At the r2SCAN + Landauer transport level, the hcp Ru(0001) / B20 PdAl(001) junction (stack given from the bottom upwards, 15:4 matched surface cells, coherency strain up to 1%, azimuthal misorientation 7° between successive crystals' close-packed rows) (remark: this method missed its lab check on sharp joins of pure metals; an idealized interface) shows a specific resistance of 3.67 fΩ m², a R̄ (incident from bottom Ru) of 88.5 %, a mean backscattering probability for electrons from the upper PdAl of 53.2 % and a Landauer conductance per unit area of 0.1931 ×10¹⁵ S/m².